Calculated properties

1. aqueous species Ni(NH3)6²⁺, S = 1 state in an octahedral environment: B3LYP-D4/C-PCM with 12 explicit outer waters mean bond length from Ni to ammonia 2.158 Å, number of hydrogen bonds donated to the outer waters 8, number of hydrogen bonds accepted from the outer waters 0.00